Calculated properties

| crystal | symmetry | system | method | remark | result |
|---|---|---|---|---|---|
| monoclinic HfO2 | P21/c | Sn on Hf's site next to interstitial Cu | DFT-HSE06 | some electrons of Sn_Hf–Cu_i(-3) may be the host's own; the host may rearrange around Sn_Hf–Cu_i(-3) | net spin moment at charge -3 0 Bohr magnetons |
| HfZrO4 | Pc | Sr on Hf's site next to Ta on Hf's site, an ordered alloy | DFT-HSE06 | Sr_Hf–Ta_Hf(-6) can rearrange into a lower defect; some electrons of Sr_Hf–Ta_Hf(-6) may be the host's own; Sr_Hf–Ta_Hf(-6) may not be converged | net spin moment at charge -6 1 Bohr magnetons |
| corundum (Al$_2$O$_3$) | - | Mg-vacancy pair (MgAl–VAl) | DFT-HSE06 | Mg_Al–v_Al(0) can rearrange into a lower defect; Mg_Al–v_Al can rearrange into a lower defect | net spin moment at charge 0 2 Bohr magnetons |
| wurtzite GaN | - | B-In pair (BGa–InGa) | DFT-HSE06 | - | net spin moment at charge +1 1 Bohr magnetons; net spin moment at charge 0 0 Bohr magnetons |